First-principles data

| crystal | symmetry | case | method | formation energy per atom [eV/atom] | observed |
|---|---|---|---|---|---|
| Al2MoO6 | P21/c | - | r2SCAN meta-GGA | -2.71 | - |
| Ag₂AlBO₄ | No. 14 | - | r2SCAN meta-GGA | -1.86 | - |
| Li3MnAl2NbO7 | P3m1 | - | r²SCAN+U | -2.74 | - |
| Cu₃ZrO₄ | No. 12 | - | r2SCAN meta-GGA | -1.68 | - |
| Y₂O₂Te (yttrium oxytelluride) | No. 164 | - | r²SCAN+rVV10 | -3.21 | - |
| Cu3FeRh4O9 | R3m | - | r²SCAN+U | -1.00 | - |
| mäkinenite (nickel selenide) | - | - | r²SCAN+rVV10 | -0.35 | NiSe (phase not stated): formation enthalpy -14.1 kcal/mol (298 K) |
| Ti4Cr2InSn | P-4m2 | - | r2SCAN meta-GGA | -0.22 | - |
| BaAg₃P | No. 156 | - | r2SCAN meta-GGA | -0.43 | - |
| In2SiSe5 | P21/c | - | r²SCAN+rVV10 | -0.59 | - |
| WOI₂ | No. 148 | - | r²SCAN+rVV10 | -0.82 | - |
| MnBe2Sb | P3m1 | - | r²SCAN+rVV10 | 0.01 | - |
| Na₂BeB₂O₅ | No. 4 | - | r2SCAN meta-GGA | -2.40 | - |
| Mo9Si | P2/m | no spin | r2SCAN meta-GGA | -0.07 | - |
| TiC6 | P6/mmm | - | r2SCAN meta-GGA | 0.11 | - |
| CuCrS2 | R3m | - | r2SCAN meta-GGA | -0.77 | - |
| SrCl₂ (strontium chloride) | No. 58 | - | r2SCAN meta-GGA | -2.80 | SrCl2 (Fm-3m): formation enthalpy -2.86 eV/atom (298 K) |
| Mg3SbP | Pba2 | - | HSE06+D3 | -0.58 | - |
| Cu₃Ga₂P₄ | No. 160 | - | r²SCAN+rVV10 | -0.24 | - |
| La₃ScGe₃ | No. 9 | - | r2SCAN meta-GGA | -0.91 | - |
| BaCdSb₂ | No. 131 | - | r2SCAN meta-GGA | -0.63 | - |
| TiMn₃Al₂Ge₂ | No. 115 | - | r2SCAN meta-GGA | -0.26 | - |
| HfIrSi | No. 62 | - | r2SCAN meta-GGA | -1.17 | - |
| Nb₄F₇ | No. 65 | non-spin-polarized | r2SCAN meta-GGA | -2.56 | - |